| Formula | Symmetry | System | Method | Donor level below the CBM [eV] | Deepest defect energy level (above the VBM or below the CBM, whichever is closer) [eV] | Energy of the defect's acceptor level (E_VBM = 0) [eV] | ΔE_form(H_i, q = +1) at the VBM [eV] |
|---|---|---|---|---|---|---|---|
| CuBSe2 | Pna21 | interstitial H | r2SCAN, against HSE06's band edges | 2.11 | 0.50 | 0.50 | 1.36 |